{"formula": "orthorhombic iridium hexafluoride", "xc": "r2SCAN+rVV10", "convex hull distance ΔE_hull [meV/atom]": 0.0, "cohesive energy [eV per atom]": 3.49, "density [g/cm³]": 5.50, "E_form (SOC) [eV per atom]": -1.659, "observed": "formation enthalpy = -580 kJ/mol, or -0.859 eV/atom (orthorhombic); IrF6 (phase not stated): density = 4.82 g/cm³"}
{"formula": "monoclinic Nb2Sm4Na2K2O13", "sg": "No. 15", "xc": "DFT-r2SCAN", "remark": "4f levels left out", "convex hull distance ΔE_hull [meV/atom]": 0.0, "density [g/cm³]": 5.40}